Computed values

We ran r2SCAN on an excess hydrogen atom in a-W4N (top of the lowest-barrier long-range migration path in one cell, tungsten neighbors at 1.76, 1.77 and 1.79 Å) (remark: a learned potential made the glass) and found that its H imaginary frequency, lowest of 3 modes, frozen-host approximation is 805 1/cm, its second-highest of the three vibrational frequencies of H in the frozen host is 1774 1/cm and its highest of the three normal-mode frequencies of hydrogen in a rigid host is 2028 1/cm.